Q: What does DFT (PBEsol) give for pyrochlore Lu2Mn2O7 (pressurized to 4 GPa)?
A: The volume is 10 Å³ per atom.